First-principles data

crystal & space group & case & functional & remark & principal component of A(¹⁷O) with the smallest absolute value [MHz] & intermediate-magnitude principal value of the ¹⁷O hyperfine tensor [MHz] & ¹⁷O HFC principal value A$_{ii}$ (greatest in magnitude) [MHz] & core-polarisation term of the isotropic ¹⁷O HFCC [MHz] \\
\hline
monoclinic hafnium dioxide & - & Hf-site Zr paired with an O interstitial, charge -1, spin 1/2, about C1 symmetry, nucleus: O with 2 O at 2.03 to 2.31 Å, 2 Hf at 2.10 to 2.18 Å and 1 Zr at 2.35 Å, part of the defect and with the most spin & HSE & this charge is never the stable one & 39.5 & 40.5 & -250 & 84.2 \\
θ-aluminium oxide & C2/m, no. 12 & O-site F paired with Al-site Ga, charge 0, spin 1/2, on the Al site with 4 O at a mean 1.77 Å and the O site with 3 Al at a mean 1.83 Å, about Cs symmetry, nucleus: O with 3 Al at 1.73 to 1.88 Å, 4.11 Å from the atom with the most spin & HSE & this charge is never the stable one & -9.21 & -9.22 & -11.2 & 0.28 \\